Simulation summary

Formula  Space group  Case  Theory  Result
ZrHf₃N₂  Amm2  in the ZrTi₃N₂ lattice  GGA-PBEsol  N(E) within ~0.2 eV of EF 0.459 states/eV per atom
InIr₇  Fm3̄m  -  GGA-PBEsol  N(E) within ~0.2 eV of EF 0.749 states/eV per atom; G_VRH 185.8 GPa; Young's modulus E in the Hill approximation 470.4 GPa; elastic modulus C11 515.6 GPa; elastic modulus C12 244.2 GPa; elastic modulus C44 229.4 GPa
Mo₂BSi  P6₃/mmc  in the Mo₂BGe lattice  GGA-PBEsol  N(E) within ~0.2 eV of EF 0.526 states/eV per atom
Hg₅S₄Se  I4/mmm  -  r²SCAN  N(E) within ~0.2 eV of EF 0.443 states/eV per atom
In3Se2S2  C2/m  -4.5% biaxial strain in the (001) plane, other dimensions held  HSE  N(E) within ~0.2 eV of EF 0.162 states/eV per atom; E_strain 41.26 meV/atom; average in-plane stress (tensile positive) -6.888 GPa
Ga3InNAs3  Amm2  -  GGA-PBEsol  N(E) within ~0.2 eV of EF 0.228 states/eV per atom; G_VRH 21.93 GPa; Young's modulus E in the Hill approximation 59.57 GPa; ν_VRH 0.358; Vickers hardness HV from an empirical formula 3.311 GPa; longitudinal wave speed cL in a polycrystal 4.203 km/s
Pt₂LaMgP₂  P3̄m1  -  HSEsol  N(E) within ~0.2 eV of EF 0.191 states/eV per atom; G_VRH 35.58 GPa; Young's modulus E in the Hill approximation 97.21 GPa; elastic modulus C11 254.9 GPa; elastic modulus C12 151.9 GPa; elastic modulus C13 64.10 GPa
La2GaSi2  P4/mbm  on the lattice of Y2GaSi2  GGA-PBEsol  N(E) within ~0.2 eV of EF 0.428 states/eV per atom